* non-crystalline Mo2C, spin polarization off, neighbour list from summed covalent radii with a 0.45 Å margin: r2SCAN (remark: a learned potential made the glass) average C-C bond length, d_C-C 1.48 Å, average C-Mo distance 2.19 Å, average Mo-Mo bond length, d_Mo-Mo 2.98 Å
* amorphous InGaZnO4 of low density (4.75 g/cm³), In atom (bonded to 5 O; 2.66 Å from the defect) at interstitial H (charge +1; as a hydroxyl; nearest metals In at 2.5 Å, In at 2.5 Å, Zn at 2.6 Å, In at 2.7 Å and In at 2.7 Å): LAK on r2SCAN geometries (remark: such values missed their lab check, which had only other elements; a learned potential made the glass) quadrupole coupling constant C_Q of ¹¹⁵In 339 MHz
* zinc-blende SiGe, oxygen–hydrogen defect pair (O_i–H_i), an ordered alloy, charge 0, spin 1/2, about Cs symmetry, nucleus: Si with 4 Ge at 2.38 to 2.40 Å, 2.38 Å from the atom with the most spin: PBEsol on HSE06 geometries (remark: this charge is never the stable one; the isotropic part lacks core polarization) Fermi-contact hyperfine coupling a for silicon-29 -22.0 MHz, anisotropic ²⁹Si hyperfine constant b (A∥ = a + 2b) -3.03 MHz
* stack of MoS2, WS2 and WS2 (bottom to top) in AbA BcB CaC stacking, site order bottom to top, uppercase = anion, coherently strained layers: rev-vdW-DF2 with spin-orbit coupling (remark: not checked against measurements) fraction of the CBM probability density in layer 2 from the bottom 0.00 %, fraction of the CBM probability density in layer 3 from the bottom 0.00 %
* gas-phase electron-impact dissociative ionization e + SiCl2(NH2) → SiCl(NH2)⁺ + Cl + 2e: CCSD(T)//ωB97X-D3(BJ) (remark: not checked against measurements) 0 K thermochemical threshold energy 11.65 eV
* atomic H adsorbed on Mo/N-terminated β-Mo2N(001): r2SCAN+rVV10//rev-vdW-DF2 (remark: the same calculation in rev-vdW-DF2 missed its lab check) E_form (ref. H2(g)) -0.49 eV
* a-InGaZnO (In:Ga:Zn = 1:3:2), Ga atom (bonded to 4 O; 3.98 Å from the defect) at an O vacancy holding one H (charge +1; as H on metal; the missing O was bonded to 1 Ga and 3 Zn; nearest metals Ga at 1.7 Å, Zn at 2.1 Å, Zn at 2.1 Å, Zn at 2.3 Å and Ga at 3.0 Å): r2SCAN (remark: such values missed their lab check; a learned potential made the glass) ⁷¹Ga QCC (C_Q) 6.7 MHz, electric field gradient asymmetry parameter 0.74
* Si(100)-(2×1), with one H on each dimer atom, carrying the product of Mo(CO)6 → Mo(CO)5* + CO, reaction Mo(CO)5* + H2 → Mo(CO)4(H2)* + CO, in-plane cell area 1.18 nm², pressure of the gas 10 Pa: transition-state theory on rev-vdW-DF2//r2SCAN+rVV10 (remark: not checked against measurements; a lower path may exist; the ligand could probably leave far faster unaided) log10 of the net turnover frequency in s⁻¹ at 150 °C, neglecting competing reactions -13.4, log10 of the net turnover frequency in s⁻¹ at 250 °C, neglecting competing reactions -9.9, log10 of the net turnover frequency in s⁻¹ at 350 °C, neglecting competing reactions -7.5, log10 of the net turnover frequency in s⁻¹ at 450 °C, neglecting competing reactions -5.7